surface step cyclo[C(CH2CH3)(SiH)CHCHCHCH]* → cyclo[C(CH2CH3)(Si)CHCHCHCH]* + H* on the Ru/Si-terminated CsCl-type RuSi(110) surface | harmonic transition-state theory on r2SCAN+rVV10//rev-vdW-DF2 (remark: the same calculation in rev-vdW-DF2 missed its lab check on barriers) | log10 of the forward rate coefficient in s⁻¹ at 200 °C: 6.8 | log10 of the forward rate coefficient in s⁻¹ at 300 °C: 8.0 | log10 of the forward rate coefficient in s⁻¹ at 400 °C: 8.8 | base-10 logarithm of the per-site reverse rate constant in s⁻¹ at 300 °C and unit coverages: 10.1
the intermediate in the aqueous cleavage of the Si-O bond of Si(CH3)2F-OSiH3 (a cluster model of a low-k organosilicate) by HF, 3 further explicit waters, etchant at 1 mol/L, associative path; at this point: adduct | ωB97M-V/SMD//B3LYP-D4 | Si(central)–O(leaving) Wiberg index: 0.66 | partial charge on the central Si from IAO population analysis: 1.74 e | IAO charge on the leaving O: -0.99 e
amorphous HfO2 with 6.7 OH/nm², (cyclopentadienyl)tris(dimethylamido)hafnium adsorbed, 1.19 nm² cell | HSE06-D3(BJ)//r2SCAN+rVV10 (remark: not checked against measurements; includes a rearrangement of the surface; one patch of a glass that a learned potential made) | adsorption energy of the intact molecule, negative when bound: -1.78 eV
amorphous SiO2 with a surface OH density of 4.1 nm⁻², etch step (*O)SiF3 + H2(g) → *OH + SiHF3(g) (H2 breaking the last Si-O back bond; once the site has reacted with 2 HF), at the Si that starts bonded to F at 1.56, F at 1.57, F at 1.57 and O at 1.60 Å, whose 1.60 Å bond breaks, 1.45 nm² cell | RPBE//r2SCAN+rVV10 (remark: not checked against measurements; one patch of a glass that a learned potential made; one site of one small amorphous model; the surface is metastable, as it has a lower form) | pre-reaction adsorption energy (negative = favorable): 0.02 eV | relative energy of the separated products (separated reactants = 0): 0.77 eV | E(separated products) − E(separated reactants) at the best site found: 0.62 eV | reaction energy from separated reactants to adsorbed products: 0.75 eV
SiH2I2 adsorbed on Mo(110), with half a layer of O in threefold hollows (2×1), coverage 0.89 per nm², reacted: split into SiH2 (on O) and 2 × I (on Mo), 2 I-Si bonds opened | r2SCAN+rVV10 (remark: not checked against measurements; other products may be lower) | reactive adsorption energy relative to the gas-phase molecule (negative = exothermic): -3.15 eV
gas-phase dissociative electron attachment e⁻ + GaMe2F → GaMe2⁻ + F | PBE0-D3(BJ)//ωB97X-D3(BJ) (remark: not checked against measurements) | thermodynamic threshold (T = 0 K): 4.78 eV
interstitial O at the Σ5 (210)[001] symmetric tilt grain boundary in L12 Al3Sc, 0.89 solute atoms per nm² | r2SCAN (remark: not checked against measurements) | ΔE_seg, most stable site, referenced to the like site in bulk Al3Sc (negative for binding): -0.72 eV
pristine (010) facet of Pnma NiSi (smallest lattice constant b), surface Ni atom (bonded to 6 Si, and to Ru of the adsorbate; 1.5 Å below the adsorbate-free surface's top heavy atom) beside reacted RuO4 (split into O3Ru (on Ni and Si) and O (on Si)), coverage 0.89 per nm² | r2SCAN on r2SCAN+rVV10 geometries (remark: the thin slab distorts; the surface is metastable, as it has a lower form; other products may be lower) | atoms-in-molecules (AIM) charge on Ni in the ground state: -0.61 e | Bader charge of Ni with the core hole (hole charge included): -0.18 e
a single Ru adatom on Ru(0001) with W in a quarter of its top layer | transition-state theory on r2SCAN+rVV10 (remark: not checked against measurements; the program warned about an electronic state; the added element's arrangement is assumed) | surface-diffusion hop rate per path, lowest-barrier direction, 25 °C: 5700 s⁻¹ | surface-diffusion hop rate per path, lowest-barrier direction, 100 °C: 340000 s⁻¹ | surface-diffusion hop rate per path, lowest-barrier direction, 250 °C: 3.6e+07 s⁻¹ | surface-diffusion hop rate per path, lowest-barrier direction, 400 °C: 4.8e+08 s⁻¹
PtSi (Pnma), free-standing 0.84 nm thick (100) film, 12 atomic layers, both faces Si-terminated and cut 0.96 Å above the next Pt layer, 300 K, current along [010] | r2SCAN (remark: not checked against measurements) | width-normalized ballistic conductance: 5.69 G₀/nm | conductance per unit cross-section in the ballistic limit: 0.524 ×10¹⁵ S/m² | ballistic conductance per unit area relative to bulk: 1.22 | electrical conductivity normalized to the bulk value for the same constant relaxation time: 1.23
HfSiO4 (I4_1/amd), P on the Si site, net spin 1 μB at charge 0 and 0 μB at charge -1 | r2SCAN (remark: one charge is never the lowest (negative U); it has rearranged away from the named sites; such energies were too low in their lab check) | vertical defect-to-conduction-band transition energy, initial charge -1: 4.85 eV | Eem for hole capture at q = -1 (vertical, if radiative): 1.14 eV
amorphous Si3N4 surface with 4.3 NH2 nm⁻² and 4.3 NH nm⁻², trichloro(cyclopentadienyl)hafnium adsorbed on a full inhibitor layer of acetic acid (bound by AcOH + NH2* → C2H3O2* + NH3; 4.3 per nm²), less one molecule per cell,, 1.16 nm² cell | HSE06-D3(BJ)//r2SCAN+rVV10 (remark: not checked against measurements; one patch of a glass that a learned potential made; the slab has a lower form) | adsorption energy of the intact molecule, negative when bound: -1.54 eV